Computed values

* adsorbate-free GaAs(111)A in its (2×2) phase, neutral Zn atom on Ga's site, 1.66 nm² surface cell: r2SCAN+rVV10 (remark: a carrier lies partly on the slab's underside) mean length of the Zn atom's bonds to the host (in the top atomic layer) 2.42 Å, mean length of the Zn atom's bonds to the host (in the third atomic layer) 2.46 Å, mean length of the Zn atom's bonds to the host (in the fifth atomic layer) 2.43 Å
* hydroxylated monoclinic HfO2(-111), with 2.3 terminal OH and 2.3 bridging OH per nm², N atom (bonded to 2 C and Ta; one of 5 alike) of intact adsorbed Ta(NMe2)5, coverage 0.76 per nm²: HSE06 ΔSCF on r2SCAN+rVV10 geometries (remark: its lab check passed, but had no case like this; at best metastable, as a reacted form is lower) core-level N 1s binding energy (from the vacuum level of the adsorbate-free surface, calibrated to one measured line) 402.17 eV
* a Si dangling bond (backed by two O and one Si) with added Cl near the interface of SiO2 on Si0.75Ge0.25(110) strained to Si, 1.4 Å into the amorphous SiO2 from interface 1: HISS (remark: one site in one model; the site was built around H, so may be tight; a lower structure may be missing; not checked against measurements) passivation reaction energy (negative if exothermic) exchanging atoms with Cl2 molecules (Fermi level at mid-gap of Si0.75Ge0.25) -2.92 eV, passivation reaction energy (negative if exothermic) from HCl, releasing 1/2 H2 (Fermi level at mid-gap of Si0.75Ge0.25) -1.90 eV
* β-silicon nitride (P6₃/m), C_Si–Oᵢ, charge -1, spin 1/2, about C1 symmetry, nucleus: Si with 4 N at 1.71 to 1.75 Å, 1.71 Å from the atom with the most spin: PBEsol on HSE06 geometries (remark: this charge is never the stable one) net spin on the atom (in its Voronoi cell) 0.009 electrons
* gas-phase dissociative ionization e⁻ + GaMe(OAc) → GaMe + OAc⁺ (rearranged) + 2 e⁻: CCSD(T)//ωB97X-D3(BJ) (remark: not checked against measurements) thermochemical threshold energy at 0 K 10.80 eV
* SiHF on a C54 TiSi₂(131) surface terminated by both Si and Ti atoms (indexed with a < b < c): optB88-vdW//rev-vdW-DF2 (remark: the same calculation in rev-vdW-DF2 missed its lab check; some starts fell apart, so it may be short-lived) formation energy (against HF(g), SiH4(g) and H2(g)) -2.28 eV
* glassy InGaZnO₄, Ga atom (bonded to 4 O; 3.29 Å from the defect) at an O vacancy (charge 0; the missing O was bonded to 2 In, 1 Ga and 1 Zn; nearest metals In at 1.8 Å, Zn at 1.9 Å, Ga at 2.2 Å, In at 2.7 Å and Zn at 3.2 Å): HSE06 on r2SCAN geometries (remark: such values missed their lab check; a learned potential made the glass) quadrupole coupling C_Q of ⁷¹Ga 21.7 MHz
* reaction Mo(N(CH3)2)4(g) + 4 H2(g) → Mo(s) + 2 N2(g) + 8 CH4(g): ωB97M(2) with measured sublimation enthalpies (remark: the same calculation in ωB97M-V missed its lab check) reaction enthalpy at 298 K -7.45 eV